Compound & Space group & Case & Theory & Remark & ΔEb for hole capture, q = +5 (classical, from potential energy curves along the configuration coordinate) [eV] & Marcus activation energy for hole capture by the defect in charge state +5 [eV] \\
\hline
monoclinic zirconium oxide & P2_1/c & arsenic atom occupying an oxygen lattice site (As(O)), 3-coordinate O site, mean O–Zr bond length 2.09 Å, spin-only moments 1 μB (charge +6) and 0 μB (charge +5), charge +5 in a higher-lying local minimum & DD-r²SCAN & it has rearranged away from the named sites; one charge is never the lowest (negative U); an unsure charge correction; the host also self-traps holes; such barriers missed their lab check, and real ones can be far lower & 0.00 & 0.00 \\